{"formula": "GaAl6P2As5", "sg": "Imm2", "xc": "SG4", "remark": "doubtful: it includes the strain energy of another functional's geometry", "E_f [eV atom⁻¹]": -0.4}
{"formula": "Zn₂PbCs₂S₄", "sg": "C2/m", "xc": "PBEsol", "hole eff. mass (directional harmonic avg.) [m₀]": 1.124, "Voigt–Reuss–Hill shear modulus [GPa]": 18.31, "E_VRH [GPa]": 45.91, "median ħω of optical transitions [eV]": 5.040, "ν_VRH": 0.254}
{"formula": "CeCoNiAs2", "sg": "P4/nmm", "case": "-3.6% uniaxial strain along [110]", "xc": "SevenNet-0 (machine-learned potential)", "cell volume per atom [A^3/atom]": 16}
{"formula": "Al₆CrTa", "sg": "P4/mmm", "xc": "LDA", "E_f [eV atom⁻¹]": -0.2}